silanol-terminated SiO2 (α-cristobalite, (101) face) with 4.9 single ≡Si–OH sites per nm², I atom (in HIOSb; bonded to Sb; accepting an H bond from O) of the adsorbed product of the step O-SbI2* + H2O → O-SbI(OH)* + HI (earlier: SbI3 binds at O-H and loses I as HI), coverage 0.61 × 10¹⁴ cm⁻² by r2SCAN on r2SCAN+rVV10 geometries (remark: the product may have lower forms) -> Bader charge on I in the ground state -0.41 e